Simulation summary

With r²SCAN+rVV10, we obtain for rhombohedral Sn$_{7}$TeBr$_{12}$ (space group No. 148) an average net Bader charge per Sn atom of 1.12 e, an average net Bader charge per Te atom of -0.75 e and an average net Bader charge per Br atom of -0.59 e.
Calculations on orthorhombic intermetallic ZnGaAl (space group No. 38) with DFT-r2SCAN yield an average net Bader charge per Zn atom of -0.30 e, an average net Bader charge per Ga atom of -0.37 e and an average net Bader charge per Al atom of 0.67 e.